Crystal & System & Functional & Remark & Energy of a triplet state above the singlet [eV] \\
\hline
freestanding ZrO₂ membrane with (011) faces and 8 cation layers, derived from the monoclinic P21/c polymorph & peroxide-type oxygen adsorption on both sides, 1 O per side per 38 Å² cell & r2SCAN+rVV10 & not checked against measurements; rough & 3.4 \\